DFT results

At the DFT-PBEsol level, Ra2GeO4(001) surface in I4/mmm (slab thickness = 13.3 Å) shows a calculated band gap of 1.90 eV.
At the optB88-vdW level, a molybdenum atom occupying a tungsten lattice site (MoW) (site 2 of 3) in W3NbSe4Te4 in P3m1 (site fraction 1/9) shows a density of states within about 0.4 eV of the Fermi level of 0.269 states/eV per atom.
At the DFT-PBEsol level, Ir2TbGe2(100) surface in P4/nmm (slab thickness = 6.3 Å) shows a work function of 4.20 eV.
At the DFT (r2SCAN) level, a neutral vacant oxygen site (VO) (site 3 of 8) in Nb2AlScO8 in Cm (36-atom simulation cell) (remark: doubtful: the result may have an error that comes from the set-up or the analysis) shows a largest spin moment on one atom of 0.599 μB.
At the DFT-PBEsol level, the (110) surface of Fr2ScInCl6 in Fm-3m (11.6 Å film) shows a surface energy of 0.14 J/m².
At the DFT-PBEsol level, neutral carbon in an interstitial position (C_i) in AgPdY2 in P4/mmm (32-atom simulation cell) shows a density of states within about 0.4 eV of the Fermi level of 0.685 states/eV per atom.
At the r2SCAN+D3(BJ) level, an arsenic atom occupying a sulfur lattice site (AsS) (site 4 of 4) in MoW3S4Se2Te2 in P3m1 (site fraction 1/16) (remark: doubtful) shows a net spin moment of the cell of 0.202 μB and a largest spin moment on one atom of 0.025 μB.
At the DFT (r2SCAN) level, Hf2Ga2Al in Fdd2 shows a lattice constant a of 9.340 Å, a lattice constant b of 13.91 Å, a lattice constant c of 5.379 Å, a density of 9.950 g/cm³, a mean distance to the nearest neighbour of 2.637 Å and a shortest distance between two atoms of 2.528 Å.
According to PET-OMat-S (machine-learned potential), Pd4Ge4SeS3 in P1 has a shear modulus (Hill average) of 48.77 GPa, a Young's modulus (Hill average) of 126.5 GPa, a highest zone-centre vibration of the computed cell of 312.4 cm⁻¹, an energy of mixing from PdGeS and PdGeSe in the Pca21 structure of 6.073 meV/atom, a Poisson's ratio (Hill average) of 0.297 and a longitudinal speed of sound in a polycrystal of 4.967 km/s.
According to SevenNet-l3i5 (machine-learned potential), a neutral aluminum-on-tantalum antisite defect (AlTa) (site 2 of 2) in Ta2AlLaO8 in Cm (supercell size: 24 atoms, reference: pure elements) has a defect formation energy of 4.62 eV.
According to DFT (r2SCAN), a two-dimensional crystal of AsP (remark: doubtful) has an ionization potential of 6.39 eV.
According to PET-OMat-S (machine-learned potential), Cu4UScSi4 in Imma has a volume of 15.3 Å³ per atom.
According to hybrid DFT (HSE06), InAuMgCa in C2/m has a density of states within about 0.2 eV of the Fermi level of 0.357 states/eV per atom.
According to r2SCAN+D4, Zn3Se2Te(010) surface in Cc (slab thickness = 12.3 Å) has a calculated band gap of 2.18 eV.
At the DFT (LDA) level, a potassium atom occupying a strontium lattice site (KSr) in Ag2Mg6Sr in P4/mmm (site fraction 1/4) (remark: doubtful: it includes the strain energy of another functional's geometry) shows a substitution energy of 1.39 eV.
According to hybrid DFT (HSE06), In4Cu5Ni3(10-10) surface in P-3m1 (slab thickness = 7.4 Å) (remark: doubtful: it includes the strain energy of another functional's geometry) has a surface energy of 1.27 J/m².
At the DFT-PBEsol level, a nitrogen atom occupying a carbon lattice site (NC) in InYb3C in Pm-3m (site fraction 1/7) shows a density of states within about 0.4 eV of the Fermi level of 5.400 states/eV per atom.
At the PBEsol+DMFT level, BiSn2Ni3 in Cmcm shows a calculated band gap of 0.00 eV.
At the DFT (r2SCAN) level, a neutral Ga vacancy in Mg5In4Ga in P4/mmm (40-atom cell) shows a mean outward shift of the defect site's first shell of neighbours of -0.090 Å and a largest shift of a host atom of 0.177 Å.
According to DFT-PBEsol, neutral copper in an interstitial position (Cu_i) in Zn2HgCdTe4 in Amm2 (supercell size: 32 atoms, reference: pure elements) has a defect formation energy of 1.81 eV.
According to hybrid DFT (HSE06), Ca2Rh3Al in R-3m has a density of states within about 0.4 eV of the Fermi level of 0.388 states/eV per atom.
According to DFT (r2SCAN), half-Heusler PtYbSb has a lattice constant a of 6.572 Å. Experiment gives it a = 6.462 Å (half-Heusler MgAgAs type, single crystal, X-ray diffraction).
At the PET-OMat-S (machine-learned potential) level, a neutral gold-on-palladium antisite defect (AuPd) (site 1 of 6) in In4AuPd15 in P4/mmm (supercell size: 40 atoms, reference: pure elements) shows a defect formation energy of -0.12 eV.
At the BEEF-vdW level, the (11-20) surface of MgLu2TiO6 in R-3 (10.9 Å film) (remark: doubtful: it includes the strain energy of another functional's geometry) shows a surface energy of 0.99 J/m².